crystal	symmetry	functional	result
Pd8Al2Si	C2/m, No. 12	DFT-r2SCAN	heat of formation -0.65 eV atom⁻¹
Fr2Ni3S4	Fmmm, No. 69	r²SCAN+rVV10	3d orbital population per Ni atom (occupied states) 8.7; nickel 3d band centre (filled states only, valence band top at zero) -1.44 eV; 3p orbital population per S atom (occupied states) 4.8; sulfur 3p band centre (filled states only, valence band top at zero) -3.59 eV